Simulation summary

| Formula | Case | Theory | In-Si bond length of the newly formed bond in the product [Å] |
|---|---|---|---|
| dimerized Si(100)-(2×1), θ(H) = 1 ML, one H on every dimer atom | reaction Si-H* + InMe3 → Si-InMe2* + CH4 (ligand exchange on a hydrogen-ended surface), periodic surface cell, 1.18 nm² | r2SCAN+rVV10 | 2.59 |